Computed values

According to r2SCAN meta-GGA, diamond cubic elemental tin has a mass per unit volume of 5.570 g cm⁻³, an average nearest-neighbor distance ⟨d_NN⟩ of 2.843 Å, an a-axis lattice constant of 6.566 Å and an average distance from the Sn site to its 4 nearest neighbors of 2.843 Å. As measured, Sn (Fd-3m) has a density of 5.77 g/cm³ (α (gray tin, diamond cubic)) and a = 6.491 Å (α, diamond, 298 K).

According to r2SCAN meta-GGA, LaBi2O4Br (P4/mmm) has a mass per unit volume of 7.835 g cm⁻³, an average nearest-neighbor distance ⟨d_NN⟩ of 2.442 Å, an a-axis lattice constant of 3.974 Å, a c of 9.403 Å and an average distance from the La site to its 8 nearest neighbors of 2.499 Å.

According to r2SCAN meta-GGA, Mg2ZnCdS4 (I-4) has a mass per unit volume of 3.273 g cm⁻³, an average nearest-neighbor distance ⟨d_NN⟩ of 2.399 Å, an a-axis lattice constant of 5.641 Å, a c of 11.31 Å, an average bond length from Zn to its 4 closest atoms of 2.352 Å and an average bond length from Cd to its 4 closest atoms of 2.537 Å.

At the r2SCAN meta-GGA level, monoclinic Cd₂HgZnTe₄ (#6) shows a mass per unit volume of 6.193 g cm⁻³, an average nearest-neighbor distance ⟨d_NN⟩ of 2.749 Å, an a-axis lattice constant of 7.482 Å, a cell length b of 4.545 Å, a c of 7.893 Å and a conventional unit cell angle β of 90.03 degrees.

At the r2SCAN meta-GGA level, rhombohedral MgHg₃SeTe₃ (#160) shows a mass per unit volume of 6.773 g cm⁻³, an average nearest-neighbor distance ⟨d_NN⟩ of 2.723 Å, an a-axis lattice constant of 9.089 Å, a c of 11.19 Å and an average distance from the Mg site to its 4 nearest neighbors of 2.749 Å.

At the r2SCAN meta-GGA level, rhombohedral LuNaSSe (#166) shows a mass per unit volume of 5.427 g cm⁻³, an average nearest-neighbor distance ⟨d_NN⟩ of 2.711 Å, an a-axis lattice constant of 4.433 Å, a c of 33.33 Å and an average distance from the Na site to its 7 nearest neighbors of 3.006 Å.

At the r2SCAN meta-GGA level, orthorhombic ZrTa₂TiB₄ (#25) shows a mass per unit volume of 9.719 g cm⁻³, an average nearest-neighbor distance ⟨d_NN⟩ of 2.132 Å, an a-axis lattice constant of 3.127 Å, a cell length b of 3.337 Å, a c of 8.910 Å and an average distance from the Ti site to its 7 nearest neighbors of 2.423 Å.

According to r2SCAN meta-GGA, rhombohedral niobium gallium carbide (#160) has a mass per unit volume of 7.709 g cm⁻³, an average nearest-neighbor distance ⟨d_NN⟩ of 2.343 Å, an a-axis lattice constant of 3.115 Å and an average distance from the Nb site to its 3 nearest neighbors of 2.185 Å. Measurements on Nb2GaC (P63/mmc) find a density of 7.73 g/cm³ (theoretical density from lattice parameters).

At the r2SCAN meta-GGA level, orthorhombic silicon(IV) sulfide (#20) shows a mass per unit volume of 2.125 g cm⁻³, an average nearest-neighbor distance ⟨d_NN⟩ of 2.131 Å, an a-axis lattice constant of 5.435 Å, a cell length b of 10.63 Å, a c of 9.980 Å and an average distance from the S site to its 2 nearest neighbors of 2.137 Å. Experimentally, SiS2 (Ibam) has a density of 2 g/cm³.

According to r2SCAN meta-GGA, monoclinic Ba₂Se₅S (#5) has a mass per unit volume of 4.524 g cm⁻³, an average nearest-neighbor distance ⟨d_NN⟩ of 2.543 Å, an a-axis lattice constant of 9.022 Å, a cell length b of 7.831 Å, a c of 7.289 Å and a conventional unit cell angle β of 90.17 degrees.

At the HSE06 hybrid DFT level, cubic K₂GeH₆ (#225) shows a mass per unit volume of 2.093 g cm⁻³, an average nearest-neighbor distance ⟨d_NN⟩ of 1.939 Å, an a-axis lattice constant of 7.925 Å and an average distance from the Ge site to its 6 nearest neighbors of 1.688 Å.

At the r2SCAN meta-GGA level, tetragonal YAuP₂ (#119) shows a mass per unit volume of 7.248 g cm⁻³, an average nearest-neighbor distance ⟨d_NN⟩ of 2.460 Å, an a-axis lattice constant of 3.981 Å, a c of 10.06 Å and an average distance from the Au site to its 4 nearest neighbors of 2.445 Å.

According to r2SCAN meta-GGA, tetragonal Y₂IrPdC (#123) has a mass per unit volume of 8.602 g cm⁻³, an average nearest-neighbor distance ⟨d_NN⟩ of 2.384 Å, an a-axis lattice constant of 4.971 Å, a c of 3.815 Å and an average distance from the Pd site to its 22 nearest neighbors of 3.580 Å.

At the r2SCAN meta-GGA level, monoclinic BaCa₂I₅Br (#8) shows a mass per unit volume of 3.864 g cm⁻³, an average nearest-neighbor distance ⟨d_NN⟩ of 3.071 Å, an a-axis lattice constant of 7.945 Å, a cell length b of 13.61 Å, a c of 7.412 Å and a conventional unit cell angle β of 92.28 degrees.

At the r2SCAN meta-GGA level, CaTaO3 (P4/mbm) shows a mass per unit volume of 7.266 g cm⁻³, an average nearest-neighbor distance ⟨d_NN⟩ of 2.109 Å, an a-axis lattice constant of 5.524 Å, a c of 4.030 Å and an average distance from the Ca site to its 12 nearest neighbors of 2.807 Å.

At the r2SCAN meta-GGA level, hexagonal Ru₃Ir (#187) shows a mass per unit volume of 15.05 g cm⁻³, an average nearest-neighbor distance ⟨d_NN⟩ of 2.639 Å, an a-axis lattice constant of 2.711 Å, a c of 8.592 Å and a shortest interatomic distance involving Ru of 2.621 Å.